Calculated properties

Q: What does DFT-PBEsol give for RuRhP (space group F-43m)?
A: The mean density of states in a window of roughly ±0.2 eV centred on E_F is 0.973 states/eV per atom, the mean Fermi velocity ⟨v_F⟩ is 4.657 10⁵ m/s, the Hill shear modulus is 77.78 GPa, the E_Hill is 212.0 GPa, the elastic stiffness c11 is 488.6 GPa and the elastic stiffness c12 is 142.4 GPa.

Task: estimate the MACE-MPA-0+D3(BJ) (machine-learned potential) result for BaB2HfO6 (space group R-3).
Answer: formation energy per atom -3.2 eV/atom

Q: What does MACE-MPA-0 (machine-learned potential) give for Ir4Ca4Si3Ge (space group R3)?
A: The lowest optical-branch frequency at the BZ center (negative for an imaginary mode) is 40.95 1/cm.

Task: estimate the DFT-PBEsol result for Al4Se4TeS (space group Pmm2) ((100) plane strained biaxially by +3%) (remark: doubtful).
Answer: directionally averaged hole effective mass (harmonic mean) 1.551 m₀

Q: What does r2SCAN+D3(BJ) give for C7H6ClNO2 (space group P-1) (remark: doubtful)?
A: The directionally averaged hole effective mass (harmonic mean) is 4.500 m₀.

Task: estimate the DFT-PBEsol result for CoCuNaTeSe (space group P3m1) (with the lattice vectors of NaCuMnTeSe).
Answer: theoretical VBM–CBM gap 0.0 eV

Task: estimate the PET-OMAD-S (machine-learned potential) result for Ga12AuPtSr2 (space group I4/mmm).
Answer: lowest optical-branch frequency at the BZ center (negative for an imaginary mode) 49.35 1/cm

Q: What does DFT (LDA) give for BiRbSTe (space group R3m)?
A: The bulk modulus B is 39 GPa.

Task: estimate the SevenNet-0 (machine-learned potential) result for Ga7Pt2Sc (space group I4/mmm) ((110) plane strained biaxially by +1.2%).
Answer: volume 18 Å³/atom

Task: estimate the vdW-DF2 result for YSc2SnC (space group P4/mmm).
Answer: formation energy per atom -0.7 eV/atom

Task: estimate the optB88-vdW result for Sn3Pb4S2Te5 (space group Cm).
Answer: theoretical VBM–CBM gap 0.3 eV

Task: estimate the PET-OMat-S (machine-learned potential) result for SnMo2Si (space group R3m).
Answer: formation energy per atom 0.2 eV/atom